r2SCAN run on chalcopyrite MgSiN2 (space group I-42d), at 5 GPa finished: volume change = -2.482 %
r2SCAN run on CdSnZn2Te4 (space group No. 82), +0.75% uniaxial strain along [001] finished: lowest q = 0 optical phonon frequency ν_opt (minus sign if imaginary) = 28.48 cm^-1
rMS-RPBEl run on Zn2InN (space group P63/mmc) finished: cell volume per atom = 15.5 Å³/atom
r2SCAN run on Cu3NbS3Se (space group No. 160) finished: density ρ = 4.510 g/cm3, average nearest-neighbor distance = 2.335 Å, lattice constant a = 7.885 Å, cell parameter along the c axis = 9.410 Å, average distance from the Nb site to its 4 nearest neighbors = 2.344 Å